Computed values

At the r²SCAN level, NbZrHfVO₈ in I4̄ (at 1.5 GPa) shows a total magnetic moment per atom of 0.17 μB/atom. At the PBE level, trigonal HgMnTe<sub>2</sub> in P-3m1, #164 (constrained to the CdMnTe<sub>2</sub> lattice) shows a total magnetic moment per atom of 0.88 μB/atom. According to PBEsol, cubic Mn<sub>3</sub>InC in Pm-3m, #221 (constrained to the Ti<sub>3</sub>InC lattice) has a total magnetic moment per atom of 1.88 μB/atom. At the PBEsol level, hexagonal CrSi in P6<sub>3</sub>/mmc, #194 (magnetic moments reversed on every other (0001) plane) shows a total magnetic moment per atom of 0.00 μB/atom. According to rev-vdW-DF2+U, ZrVO4 in Pmc21 (spins ferromagnetic) has a total magnetic moment per atom of 0.17 μB/atom. At the LDA level, cubic MnCoSn<sub>2</sub> in Fm-3m, #225 (remark: not the ground state) shows a total magnetic moment per atom of 0.59 μB/atom. At the r²SCAN level, a nanosheet of H<sub>2</sub>FeO<sub>2</sub> (in-plane ε<sub>xx</sub> = ε<sub>yy</sub> = -0.5%) shows a total magnetic moment per atom of 0.80 μB/atom. At the r²SCAN level, TaV3O8 in Amm2 (+1% uniaxial strain along [010]) shows a total magnetic moment per atom of 0.33 μB/atom. According to PBE+U, orthorhombic Gd<sub>5</sub>Cd<sub>2</sub>Sb<sub>6</sub> in Pbam, #55 has a total magnetic moment per atom of 2.76 μB/atom. At the r²SCAN level, orthorhombic RbAgCrF<sub>6</sub> in Imma, #74 shows a total magnetic moment per atom of 0.30 μB/atom. According to LDA, orthorhombic KCoO<sub>2</sub> in Cmme, #67 (under biaxial strain of +1% in the (001) plane) has a total magnetic moment per atom of 0.00 μB/atom. According to r²SCAN, hexagonal Gd<sub>2</sub>O<sub>3</sub> (+2.4% [0001] uniaxial strain, lateral dimensions fixed) has a total magnetic moment per atom of 2.80 μB/atom.